{"formula": "Ga2AlAs3", "sg": "P3m1, no. 156", "case": "(0001) biaxial strain, ε∥ = +2.4%, ε⊥ = 0", "xc": "GW (G0W0 from PBE)", "theoretical lowest direct bandgap [eV]": 0.688}
{"formula": "TiCl4", "sg": "P2/c, no. 13", "xc": "GGA-PBE", "theoretical lowest direct bandgap [eV]": 2.435}
{"formula": "LaYO3", "sg": "P3m1, no. 156", "xc": "BLYP", "theoretical lowest direct bandgap [eV]": 4.405}
{"formula": "PbBPF10", "sg": "P-62m, no. 189", "case": "at the lattice parameters of BaBPF10", "xc": "GGA-PBEsol", "theoretical lowest direct bandgap [eV]": 5.432}